Simulation summary

Task: estimate the optB88-vdW//r²SCAN+rVV10 result for the reaction O-H* + Hf(NMe2)4 → O-Hf(NMe2)3* + HNMe2 (Hf(NMe2)4 = tetrakis(dimethylamido)hafnium) at a full inhibitor layer of (dimethylamino)trimethylsilane (bound by SiMe3(NMe2) + H* → SiC3H9* + C2H7N; 2.3 per nm²) on rutile SnO<sub>2</sub>(110) bearing 4.7 on-top (terminal) OH and 4.7 bridging OH per square nanometre (1.29 nm² cell) (remark: not checked against measurements; from a constrained structure, not a true saddle; may be too low, as electrons probably enter the slab's coarsely sampled conduction band; sensitive to the slab's thickness).
Answer: E<sub>TS</sub> relative to the separated reactants 1.53 eV and activation barrier from the adsorbed state 2.37 eV

Task: estimate the r²SCAN+rVV10 result for the reaction Hf(NMe2)4 → HfC8H24N4(H)* (in which the surface's O-H bond parts, with what it took from the surface in brackets; Hf(NMe2)4 = tetrakis(dimethylamido)hafnium) at a full inhibitor layer of 1,2-ethanedithiol (bound by ethanedithiol + OH* → C2H5S2* + H2O; 3.3 per nm²) on amorphous HfO<sub>2</sub> surface with an OH density of 6.7 nm⁻² (1.19 nm² cell) (remark: one patch of a glass that a learned potential made).
Answer: Bader charge of the reacting O atom at the transition state -1.34 e, Bader charge of the reacting H atom at the transition state 0.56 e and Bader charge of the reacting N atom at the transition state -1.23 e

Task: estimate the transition-state theory on rev-vdW-DF2//r²SCAN+rVV10 result for the reaction Mo(CO)6 → Mo(CO)6* (between the inhibitors) at a full inhibitor layer of (dimethylamino)dimethyl(octyl)silane (bound by SiMe2(nOct)(NMe2) → SiC11H26N* + CH3*; 1.3 per nm²) on bare tungsten(110) (1.48 nm² cell, gas at 10 Pa) (remark: not checked against measurements; from a constrained structure, not a true saddle; the inhibitors move aside, over an unknown barrier; the top may be a constrained point on the way into the layer; with estimated vibrations).
Answer: log₁₀ of the net reaction rate per surface site (s⁻¹) at 150 °C, side reactions ignored -3.0, log₁₀ of the net reaction rate per surface site (s⁻¹) at 250 °C, side reactions ignored -2.5 and log₁₀ of the net reaction rate per surface site (s⁻¹) at 350 °C, side reactions ignored -2.2

Q: What does transition-state theory on r²SCAN+rVV10 give for MoO2Cl2 adsorbed on a full inhibitor layer of (dimethylamino)trimethylsilane (bound by SiMe3(NMe2) → SiC5H14N* + ½ H2; 1.9 per nm²), less one molecule per cell, on bare copper(110) (1.08 nm² cell) (remark: not checked against measurements; with estimated vibrations)?
A: The Arrhenius E<sub>des</sub> for intact molecular desorption at 400 °C is 2.65 eV, the log10(ν<sub>des</sub> / s⁻¹) for desorption of the intact molecule at 400 °C is 17.2, the lg(k<sub>des</sub>/s⁻¹), molecular desorption, T = 250 °C is -8.4, the lg(k<sub>des</sub>/s⁻¹), molecular desorption, T = 400 °C is -2.7 and the lg(k<sub>des</sub>/s⁻¹), molecular desorption, T = 550 °C is 0.9.

Q: What does transition-state theory on optB88-vdW//r²SCAN+rVV10 give for the reaction [C12H28NSi]* + Ru(EtCp)2 → EtCp* + [C12H28NSi]Ru(EtCp)* (Ru(EtCp)2 = bis(ethylcyclopentadienyl)ruthenium) at a full inhibitor layer of (dimethylamino)dimethyl(octyl)silane (bound by SiMe2(nOct)(NMe2) → SiC12H28N* + ½ H2; 1.1 per nm²), less one molecule per cell, on pristine (100) surface of TiN (1.78 nm² cell, gas at 10 Pa) (remark: not checked against measurements; from a constrained structure, not a true saddle; its electronic state is in doubt; with estimated vibrations)?
A: The log k (base 10, k in s⁻¹) for the surface reaction from the adsorbed state at 250 °C is -35.1.

Task: estimate the r²SCAN+rVV10 result for the reaction C6H6N* + H2 → aniline + H* at a full inhibitor layer of aniline (bound by aniline → C6H6N* + H*; 4.5 per nm²) on bare C54-TiSi2(001) (1.57 nm² cell) (remark: this method missed its lab check on layers' densities and losses; other bonds change too; the slab has a lower form).
Answer: ΔE<sub>r</sub> for forming the adsorbed products from the non-interacting reactants -0.34 eV, reaction energy from the separated reactants to the separated products 1.38 eV and desorption energy E<sub>des</sub> of the gas-phase product 1.72 eV

Task: estimate the ωB97M-V//r²SCAN+rVV10 result for bis(acetylacetonato)dioxomolybdenum adsorbed on a full inhibitor layer of acetic acid (bound by AcOH + OH* → C2H3O2* + H2O; 5.4 per nm²) on amorphous Al2O3 with 7.2 OH per nm² (1.11 nm² cell) (remark: not checked against measurements; crowded by its periodic images; one patch of a glass that a learned potential made; the reference layer relaxed to a lower form; the slab has a lower form).
Answer: non-dissociative adsorption energy (negative if bound) -1.08 eV

Task: estimate the r²SCAN+rVV10 result for the reaction C12H28NSi* → CH2* + C11H26NSi* at a full inhibitor layer of (dimethylamino)dimethyl(octyl)silane (bound by SiMe2(nOct)(NMe2) → SiC12H28N* + ½ H2; 2.6 per nm²) on bare Mo(110) (1.54 nm² cell) (remark: an unconfirmed saddle).
Answer: Bader charge of the reacting Mo atom at the transition state 0.22 e, Bader charge of the reacting Si atom at the transition state 2.54 e and Bader charge of the reacting C atom at the transition state -1.08 e